Simulation summary

The band of the symmetric C-H stretch of CH2 bonded to C and Si (one mode per cell) at the reacting site after the step O-H* + O-Si(nPr)Cl2* → (O)2Si(nPr)Cl* + HCl (earlier: Si(nPr)Cl3 binds at O-H and loses Cl as HCl) on amorphous SiO2 with 4.1 OH per nm² (1.5 nm² cell) was studied in DFT-PBEsol (remark: not checked against measurements; one small patch, and a learned potential made the glass; the product may have lower forms), where its IR intensity per cell from the dynamic dipole normal to the surface equals 0.0 km/mol.